compound, space group, case, method, "theoretical direct gap Eg,dir [eV]"
hafnium titanate, I-4m2, "(110) biaxial strain, ε = +0.5%", RPBE, 2.403